DFT results

Cs4PdPtH4 [#65] was studied in r2SCAN, where its ΔHf equals -0.35 eV/atom.